Computed values

Compound & Symmetry & System & Functional & Remark & Result \\
\hline
α-aluminum(III) oxide & R$\bar{3}$c, No. 167 & $\mathrm{Mg_{Al}}$–$\mathrm{Cl_{O}}$ pair, charge +1, spin 1/2, about C1 symmetry, nucleus: Al with 5 O at 1.77 to 2.02 Å and 1 Cl at 2.26 Å, 2.02 Å from the atom with the most spin & DD-PBE0 on HSE06 geometries & this charge is never the stable one & spin density integrated over the atom's Voronoi cell -0.006 electrons \\
(0001) surface of β-Si$_3$N$_4$ bearing 6.0 F and 6.0 NH per nm² & - & recoil ejection of SiF from the surface, kick 50° from the outward normal at a random open azimuth to the group SiF as a whole, which has 3 Si-N bonds to the surface and whose Si lies 1.28 Å below the highest atom, 1.50 nm² cell at 0 K, one trajectory after a recoil of 27.73 eV & r2SCAN molecular dynamics & - & local moment μ(SiF) (within atomic spheres, t = 89.52 fs) 0.29 Bohr magnetons \\
FeSi-type ruthenium monosilicide & - & $\mathrm{Mn_{i}}$ center & r2SCAN with HSE06 band edges & a lower state may be missing; a further charge may be stable; a charge may not be stable; this method missed its lab check & upper limit of the stable charge-state range 3 e \\
MgO & Fm-3m & Ag on Mg's site, net spin 2 μB at charge +1 and 1 μB at charge 0 & DD-r2SCAN & such values missed their lab check & classical (Franck-Condon) emission energy for radiative electron capture at charge +1 4.80 eV; E$_{opt}$ (vertical), electron photoionization to the conduction band from charge 0 7.24 eV; classical (Franck-Condon) emission energy for radiative hole capture at charge 0 1.38 eV; E$_{abs}$ for hole photoemission to the valence band from q = +1 (vertical) 3.82 eV \\
diamond-cubic germanium & Fd$\bar{3}$m, No. 227 & $\mathrm{V_{Ge}}$–$\mathrm{P_{Ge}}$ pair, at the measured lattice, charge -2, spin 1/2, about Cs symmetry, nucleus: Ge with 4 Ge at 2.46 to 2.53 Å, 2.53 Å from the atom with the most spin, mean of 2 alike & DD-PBE0 on HSE06 geometries & probably depends on the cell's size; sensitive to the k-mesh; the isotropic part lacks core polarization & isotropic ⁷³Ge hyperfine constant -23.4 MHz; b(⁷³Ge) (hyperfine tensor with A∥ = a + 2b) -3.02 MHz \\
OH-terminated α-cristobalite SiO$_2$(101), 4.9 single SiOH/nm² & - & reaction O-Mg(EtCp)* + O3 → O-Mg(EtCpO3)* (oxidant's insertion; following O-H* + Mg(EtCp)2 → O-Mg(EtCp)* + EtCpH; the grafted Mg is bonded to one O and one OH of the surface), 1.63 nm² supercell & transition-state theory on r2SCAN+rVV10 & not checked against measurements; one determinant describes ozone poorly & log10 of the surface reaction rate constant in s⁻¹, starting from the adsorbed state, at 300 °C 8.0; log10 of the surface reaction rate constant in s⁻¹, starting from the adsorbed state, at 400 °C 8.5 \\
monoclinic hafnium(IV) oxide & P2$_1$/c, No. 14 & $\mathrm{Li_{i}}$–$\mathrm{Lu_{Hf}}$ pair, charge +1, spin 1/2, about C1 symmetry, nucleus: Lu with 7 O at 2.18 to 2.31 Å and 1 Li at 2.60 Å, part of the defect, 2.31 Å from the atom with the most spin & PBEsol on HSE06 geometries & the isotropic part lacks core polarization & ¹⁷⁵Lu isotropic hyperfine coupling constant A$_{iso}$ -14.3 MHz; anisotropic ¹⁷⁵Lu hyperfine constant b (A∥ = a + 2b) 1.29 MHz \\
bare AlN (10$\bar{1}$0) substrate & - & C atom (in C4H10Al; bonded to 3 H and C; C-C 1.55 Å) of reacted AlEt3 (split into C4H10Al (on Al and N) and C2H5 (on Al)), adsorbed at an areal density of 1.08/nm² & PBEsol ΔSCF on r2SCAN+rVV10 geometries & its lab check passed, but had no case like this; other products may be lower & C 1s binding energy (referenced to the vacuum level of the adsorbate-free surface, calibrated to one measured line) 289.96 eV \\
anatase (titanium(IV) oxide) & - & $\mathrm{Y_{Ti}}$ center, total magnetization (μB): 2 for q = +1, 1 for q = 0 & r²SCAN & the same atoms are lower as another defect & ΔQ (+1/0) 2.62 amu^½ Å; max. atomic displacement, +1/0 0.20 Å \\
clean Rh(111) surface & - & band of the Mo-F stretch of F bonded to Mo and Rh (mixed with the skeletal bend at Rh bonded to F and 9 Rh; the lower in wavenumber of 2 such; one mode per cell) at the reacting site after the step MoF6 → MoF5* + F*, 1.0 nm² surface cell & r2SCAN+rVV10 & the product may have lower forms & average bond length for the stretching mode 2.037 Å; longitudinal Cartesian force constant between the bonded atoms 6.1 eV/Å²; portion of the band attributable to the stated motion 64 % \\
a-InGaZnO (In:Ga:Zn = 1:3:2) & - & nearest metal to an H on metal at an O vacancy holding one H (charge -1; with two electrons trapped on metals) & r2SCAN ΔSCF & not checked against measurements; a learned potential made the glass; some sites may ionize in a larger cell; some sites aren't minima in HSE06; some sites include a lasting rearrangement of the glass; most sites are probably less stable than at charge +1 & 1-standard-deviation spread of the Zn 2p XPS chemical shift over the 9 sites at which that atom is zinc 0.26 eV \\
a-InGaZnO (In:Ga:Zn = 3:1:1) & - & O atom (bonded to 1 In, 1 Ga and 1 Zn; 2.58 Å from the defect) at interstitial H (charge -1; as H on metal; nearest metals In at 1.9 Å, In at 2.0 Å, Zn at 2.7 Å, Ga at 2.9 Å and In at 3.4 Å) & r²SCAN & not checked against measurements; a learned potential made the glass; usually not the lowest form at this charge; without the cell's charged background, about 0.2 eV higher per unit of positive charge; with the core hole its sign may differ & initial-state O 1s binding energy relative to the average for oxygen in the defect-free film 0.18 eV; initial-state O 1s core-level binding energy shift relative to the same atom in the defect-free structure 0.19 eV \\